First-principles data

| compound | space group | case | lab value | theory | remark | work function [eV] |
|---|---|---|---|---|---|---|
| Ta3Mo2Rh | - | (010)-oriented film, about 13 Å thick ({110} on the underlying cubic axes) | - | GGA-PBEsol | - | 4.8 |
| MgYPt4Al2 | - | (11-20) film, about 9 Å thick (on the ordered crystal's own axes), with Cd for the outermost Mg | - | GGA-PBEsol | - | 4.5 |
| MoCo3Ni4 | I4/mmm | (100) surface, 5.2 Å film | - | HISS | - | 4.1 |
| PtVMoSe6 | Cm | sheet, 2 layers | - | rMS-RPBEl | - | 5.3 |
| PtB | - | (11-20)-oriented film, about 9 Å thick, with Pd for the outermost Pt | - | r2SCAN meta-GGA | - | 4.7 |
| Ti4FeRh | P4/mmm | (101) surface, 5.7 Å film | - | r2SCAN meta-GGA | - | 3.2 |
| VRhAs | - | (100) film, about 12 Å thick, with Bi for the outermost As | - | optB88-vdW | doubtful | 3.7 |
| SbSe2 | R-3m | sheet, 2 layers | - | PBEsol+D3(BJ) | doubtful: the result may have an error that comes from the set-up or the analysis | 5.4 |
| NiAu3 | P4/mmm | (110) surface, 4.1 Å film | - | r2SCAN meta-GGA | doubtful | 5.2 |
| ZrIr2Si | Cmcm | (001) surface, 13.8 Å film | - | vdW-DF | - | 3.6 |
| La5AgZn4 | - | (110)-oriented film, about 8 Å thick, with Cu for the outermost Ag | - | HSE06 hybrid DFT | - | 3.1 |
| PdNi2Zn3 | - | (110)-oriented film, about 8 Å thick, with Cu for the outermost Ni | - | HSE06 hybrid DFT | - | 4.6 |
| Sc2SbBi | Pbcm | (100) surface, 8.3 Å film | - | GGA-PBEsol | - | 4.4 |
| FeCo4Ge | C2/m | (100) surface, 14.9 Å film | - | HISS | doubtful: the cells may be in different spin or electronic states, so their differences needn't come from the stated change | 4.0 |
| BaMnRhP2 | I-4m2 | (100) surface, 5.9 Å film | - | HSE06 hybrid DFT | doubtful | 3.5 |
| TaMo2Si6 | C2/m | (001) surface, 9.0 Å film | - | r2SCAN meta-GGA | - | 4.1 |
| YPd3Au4 | Immm | (100) surface, 5.9 Å film | - | r²SCAN+SOC | - | 4.6 |
| SrGa2Si2 | P-3m1 | (11-20) surface, 8.4 Å film | - | GGA-PBEsol | - | 3.4 |
| hexagonal TiB2 | - | (10-11) surface, 8.1 Å film | TiB2 (P6/mmm): work function = 4.1 eV (298 K) | HSE06 hybrid DFT | - | 4.6 |
| Co2Ag2Cu | - | (001)-oriented film, about 11 Å thick (on the ordered crystal's own axes) | - | HSE06 hybrid DFT | - | 4.1 |
| W2Mo9 | C2/m | (001) surface, 10.9 Å film | - | DFT-LDA | - | 3.6 |
| TiVRhGa | F-43m | (110) surface, 10.8 Å film | - | r²SCAN+D3(BJ)-ATM | - | 4.4 |
| Mn3Rh2Pt | P-3m1 | (10-10) surface, 11.1 Å film | - | r2SCAN meta-GGA | - | 4.3 |
| Ti3WAl2C2 | P3m1 | (11-20) surface, 6.0 Å film | - | HSE03 | - | 3.5 |
| Hf3In4 | P4/mbm | (100) surface, 15.2 Å film | - | GGA-PBEsol | - | 3.9 |
| RhCoPt2 | R-3m | (11-20) surface, 4.0 Å film | - | GGA-PBEsol | - | 5.0 |
| EuPtGe | P2_13 | (001) surface, 6.5 Å film | - | HISS | doubtful: the cells may differ in a second way, such as a distortion that only some of them made, so their differences needn't come from the stated change | 3.9 |
| YCo2Ga2 | P4/nmm | (100) surface, 4.0 Å film | - | GGA-PBEsol | - | 3.6 |
| SrMgPd4Sn2 | R-3m | (11-20) surface, 11.3 Å film | - | rev-vdW-DF2 | - | 4.0 |
| FeNiCu2 | P4mm | (110) surface, 7.1 Å film | - | DFT-LDA | - | 4.9 |
| Fe5PtPd3Ni | P4mm | (110) surface, 3.7 Å film | - | HSE03 | - | 4.5 |
| Sr2CaAu | Pnma | (010) surface, 15.5 Å film | - | HSE12s | - | 2.6 |